DFT results

formula	space group	system	functional	result
Sr2OTe	P4/nmm	at 6 GPa	evGW0@r²SCAN	theoretical direct band gap 3.119 eV; median energy of optical transitions 7.417 eV
AlSiSb	P3m1	-1.5% biaxial strain in the (11-20) plane	M06-2X	theoretical direct band gap 2.427 eV
ordered Cd0.5Hg0.5Te0.75S0.25	P1, triclinic	-3% axial strain in the [001] direction	r2SCAN meta-GGA	theoretical direct band gap 0.251 eV
SnAs4Se7	P-3m1	-1.2% uniaxial strain along [11-20]	HSE06 hybrid DFT	theoretical direct band gap 0.620 eV
MgLa2SiO6	R-3, rhombohedral	ε_biax = -3.6% in the (0001) plane	HSE06 hybrid DFT	theoretical direct band gap 5.134 eV; strain energy per atom 37.64 meV/atom; average in-plane stress (tensile positive) -15.72 GPa
CdBe7S5Se3	P3m1	-	r²SCAN0	theoretical direct band gap 3.898 eV
RbK4CuAs2	R-3m, rhombohedral	in the unit cell of RbK4CuSb2	M06-HF	theoretical direct band gap 4.826 eV
C7BrF4N	Pna2_1, orthorhombic	-	HSE06+D3	theoretical direct band gap 4.441 eV
HgGaCl4	P-1	-	B3PW91	theoretical direct band gap 4.451 eV
AgAlS2O8	C2/m	-	DFT (PBEsol)	theoretical direct band gap 3.572 eV
Cd2Zn4SeTe5	P3m1	-	vdW-DF-C09	theoretical direct band gap 0.316 eV
In4GaB2As7	Imm2, orthorhombic	-	HSEsol	theoretical direct band gap 0.437 eV
RbPbRhF6	F-43m, cubic	-	GW (G₀W₀@r²SCAN)	theoretical direct band gap 4.260 eV
GaAl2B2Sb5	R3m	-	HSE06 hybrid DFT	theoretical direct band gap 0.169 eV
PN2F5	P1, triclinic	-	HSE06+D3	theoretical direct band gap 10.27 eV
Mg4Sn3S7	Imm2, orthorhombic	external pressure of 0.5 GPa	AM05	theoretical direct band gap 0.705 eV
Be2Zn3S5	R3m, rhombohedral	external pressure of 10 GPa	DD-r²SCANH	theoretical direct band gap 4.968 eV
ordered GaP0.25As0.25Sb0.5	I-42m, tetragonal	-	MGGAC	theoretical direct band gap 1.447 eV
KRb5Ag2Br4	C2/m	-	DD-PBE0+SOC	theoretical direct band gap 3.305 eV
Zr4Fe2Pt2SbAs3	C2	-3% biaxial strain in the (100) plane	HSE06 hybrid DFT	theoretical direct band gap 1.994 eV
KNbO3	Pm-3m	-	DD-r²SCANH	theoretical direct band gap 3.996 eV
In2AlPAs2	Pm	-	DFT (PBEsol)	theoretical direct band gap 0.404 eV
InAl3Sb2As2	R3m	-2.25% biaxial strain in the (0001) plane, other dimensions held	HSE06 hybrid DFT	theoretical direct band gap 0.441 eV; strain energy per atom 13.06 meV/atom; average in-plane stress (tensile positive) -3.588 GPa
PbCu2TiS4	I222, orthorhombic	external pressure of 3 GPa	evGW@r²SCAN	theoretical direct band gap 1.067 eV